First-principles data

According to MS1, Zr2TiAu in P4/mmm has a density of states within about 0.2 eV of the Fermi energy of 0.839 states/eV per atom and an average Fermi velocity of 2.596 10⁵ m/s.

At the HSEsol+SOC level, AgYAl4 in Immm (fixed MgYAl4 cell) shows a density of states within about 0.2 eV of the Fermi energy of 0.365 states/eV per atom.

According to SG4, Mg3Au2In in P4/mmm has a density of states within about 0.2 eV of the Fermi energy of 0.271 states/eV per atom.

According to mBEEF, AuPd2In in I4/mmm has a density of states within about 0.2 eV of the Fermi energy of 0.255 states/eV per atom.

According to WC, PbSn in Pmma has a density of states within about 0.2 eV of the Fermi energy of 0.194 states/eV per atom and an average Fermi velocity of 6.693 10⁵ m/s.

According to SCAN+rVV10, Ba3PtAu2Sb3 in R32 (fixed Ba3PtAu2As3 cell) has a density of states within about 0.2 eV of the Fermi energy of 0.177 states/eV per atom.

At the AM05 level, Ag4Al in Immm (under 5 GPa pressure) shows a density of states within about 0.2 eV of the Fermi energy of 0.238 states/eV per atom.

According to GGA-PBEsol, CaAlYZn in P4mm has a density of states within about 0.2 eV of the Fermi energy of 0.592 states/eV per atom, an average Fermi velocity of 3.711 10⁵ m/s, a modulus of rigidity (Hill average) of 31.61 GPa, a Young's modulus (Voigt–Reuss–Hill average) of 78.34 GPa, a C11 of 72.72 GPa and a C12 of 34.41 GPa.

At the WC level, Sc6SiGeC2 in Fm-3m shows a density of states within about 0.2 eV of the Fermi energy of 0.475 states/eV per atom.

At the mBEEF level, Cr2Zn in I4/mmm (fixed Cr2Al cell) shows a density of states within about 0.2 eV of the Fermi energy of 0.716 states/eV per atom and an average Fermi velocity of 2.554 10⁵ m/s.

At the BEEF-vdW level, ZrAuAl in P63/mmc (under uniaxial strain of -1.5% in the [11-20] direction) shows a density of states within about 0.2 eV of the Fermi energy of 0.920 states/eV per atom, a strain energy per atom of 2.261 meV per atom and a uniaxial tensile stress (negative in compression) of -2.001 GPa.

At the GGA-PBEsol level, Li2CdIn in F-43m shows a density of states within about 0.2 eV of the Fermi energy of 0.254 states/eV per atom, an average Fermi velocity of 10.93 10⁵ m/s, a ħω_p (directional average) of 6.705 eV and a directionally averaged resistivity–mean free path product of 12.43 10⁻¹⁶ Ω m².